{"formula": "CaMg5P4", "sg": "P-3m1", "case": "point defect v_P^{0} (next to 3 Ca and 4 Mg), supercell size: 40 atoms, reference: pure elements", "xc": "DFT-LDA", "remark": "doubtful", "E_f [eV]": 3.6}
{"formula": "Mo3VSe7Te", "sg": "P3m1", "case": "point defect Sb_Se (site 7 of 7), Sb doping level: 3.57%", "xc": "rVV10", "electronic DOS in a window of about ±0.4 eV centered on the Fermi energy [states/eV per atom]": 0.345, "spin polarization around the Fermi energy [%]": -12.55, "M_tot per cell [μB]": 3.557, "highest spin moment of any atom [μB]": 0.924}